First-principles data

At the r²SCAN level, an O atom (bonded to 3 In and 1 Ga; 2.48 Å from the defect) at an O vacancy holding two H (charge 0; as two H on metals; the missing O was bonded to 2 Ga; nearest metals Ga at 1.7 Å, Ga at 1.9 Å, Ga at 2.6 Å, In at 3.4 Å and In at 3.5 Å) in amorphous In-Ga mixed oxide with a molar In-to-Ga ratio of 1:2 (remark: not checked against measurements; a learned potential made the glass; includes a lasting rearrangement of the glass; with the core hole its sign may differ) shows a ΔEB(O 1s, initial state) with respect to the pristine-film O average of 0.49 eV and a change in the atom's initial-state O 1s binding energy on introducing the defect of -0.09 eV.
At the r²SCAN level, an O atom (neighbours Ga at 1.85 Å (which has 4 O), Ga at 1.92 Å (4 O), Ga at 2.06 Å (4 O); 2.32 Å from the defect) at an O vacancy holding one H (charge +1; as H on metal; the missing O was bonded to 3 Ga and 1 Zn; nearest metals Ga at 1.8 Å, Ga at 2.0 Å, Ga at 2.4 Å, Zn at 2.6 Å and Ga at 3.6 Å) in amorphous In-Ga-Zn-O (In:Ga:Zn = 1:4:1) (remark: not checked against measurements; a learned potential made the glass; without the cell's charged background, about 0.2 eV higher per unit of positive charge; with the core hole its sign may differ) shows a ΔEB(O 1s, initial state) with respect to the pristine-film O average of 0.70 eV and a change in the atom's initial-state O 1s binding energy on introducing the defect of 0.84 eV.
At the r²SCAN level, an O atom (bonded to 2 In and 1 Ga; 3.50 Å from the defect) at an O vacancy (charge 0; the missing O was bonded to 1 In and 2 Ga; nearest metals Ga at 1.5 Å, Ga at 1.7 Å, In at 2.2 Å, Ga at 3.5 Å and Ga at 3.6 Å) in amorphous In-Ga mixed oxide with a molar In-to-Ga ratio of 1:5 (remark: not checked against measurements; a learned potential made the glass; with the core hole its sign may differ) shows a ΔEB(O 1s, initial state) with respect to the pristine-film O average of -0.27 eV and a change in the atom's initial-state O 1s binding energy on introducing the defect of 0.14 eV.
According to r²SCAN, an O atom (bonded to 2 In and 1 Ga; 3.48 Å from the defect) at an O vacancy with one H 4.1 Å away (charge -1; as H on metal; the missing O was bonded to 2 Ga and 1 Zn; the metals nearest to the vacant site are In at 2.0 Å, In at 2.1 Å, In at 2.4 Å, Ga at 2.8 Å and Ga at 3.5 Å) in amorphous InGaZnO4 (remark: not checked against measurements; a learned potential made the glass; it may ionize in a larger cell; metals trap two of the electrons, and in HSE06 such forms are almost never as stable as charge +1; without the cell's charged background, about 0.2 eV higher per unit of positive charge; with the core hole its sign may differ) has a ΔEB(O 1s, initial state) with respect to the pristine-film O average of -0.38 eV and a change in the atom's initial-state O 1s binding energy on introducing the defect of -0.50 eV.
At the r²SCAN level, an O atom (bonded to 4 In; 3.36 Å from the defect) at an O vacancy holding two H (charge +2; as one H on metal and a hydroxyl; the missing O was bonded to 2 Ga and 1 Zn; nearest metals Ga at 1.8 Å, Zn at 1.9 Å, Ga at 2.8 Å, Ga at 3.2 Å and In at 3.5 Å) in amorphous In-Ga-Zn-O (In:Ga:Zn = 10:1:1) (remark: not checked against measurements; a learned potential made the glass; without the cell's charged background, about 0.2 eV higher per unit of positive charge; with the core hole its sign may differ) shows a ΔEB(O 1s, initial state) with respect to the pristine-film O average of -0.36 eV and a change in the atom's initial-state O 1s binding energy on introducing the defect of -0.12 eV.
According to r²SCAN, an O atom (bonded to 1 Ga and 3 Zn; 3.26 Å from the defect) at an O vacancy holding two H (charge 0; as two H on metals; the missing O was bonded to 2 In, 1 Ga and 1 Zn; nearest metals In at 2.0 Å, In at 2.2 Å, Ga at 2.3 Å, Zn at 2.8 Å and Ga at 3.3 Å) in amorphous In-Ga-Zn-O (In:Ga:Zn = 3:1:2) (remark: not checked against measurements; a learned potential made the glass; includes a lasting rearrangement of the glass; with the core hole its sign may differ) has a ΔEB(O 1s, initial state) with respect to the pristine-film O average of 0.56 eV and a change in the atom's initial-state O 1s binding energy on introducing the defect of -0.05 eV.
At the r²SCAN level, an O atom (bonded to 1 Ga and 2 Zn; 3.39 Å from the defect) at interstitial H (charge -1; as H on metal; nearest metals Zn at 1.7 Å, Ga at 1.7 Å, Ga at 2.8 Å, Ga at 3.0 Å and Ga at 3.4 Å) in amorphous Ga-Zn mixed oxide with a molar Ga-to-Zn ratio of 2:1 (remark: not checked against measurements; a learned potential made the glass; usually not the lowest form at this charge; without the cell's charged background, about 0.2 eV higher per unit of positive charge; with the core hole its sign may differ) shows a ΔEB(O 1s, initial state) with respect to the pristine-film O average of -0.87 eV and a change in the atom's initial-state O 1s binding energy on introducing the defect of -0.12 eV.
At the r²SCAN level, an O atom (bonded to 2 In and 2 Ga; 2.54 Å from the defect) at an O vacancy with one H 4.3 Å away (charge -1; as H on metal; the missing O was bonded to 1 In and 2 Ga; the metals nearest to the vacant site are Ga at 1.6 Å, Ga at 1.7 Å, In at 1.8 Å, Ga at 2.7 Å and Ga at 4.2 Å) in amorphous In-Ga mixed oxide with a molar In-to-Ga ratio of 1:1 (remark: not checked against measurements; a learned potential made the glass; metals trap two of the electrons, and in HSE06 such forms are almost never as stable as charge +1; without the cell's charged background, about 0.2 eV higher per unit of positive charge; with the core hole its sign may differ) shows a ΔEB(O 1s, initial state) with respect to the pristine-film O average of 0.43 eV and a change in the atom's initial-state O 1s binding energy on introducing the defect of 0.26 eV.